Simulation summary

With HSE06-D3(BJ)//r2SCAN+rVV10, we obtain for the reaction H* + H* → H2(g) (recombinative desorption) at two bonded surface atoms (Ga-H and As-H) on otherwise clean GaAs(110) (1.35 nm² cell) (remark: not checked against measurements) a reaction energy with products at infinite separation of 0.22 eV, a reaction energy with products still adsorbed of 0.11 eV and an E_des (product) of 0.11 eV.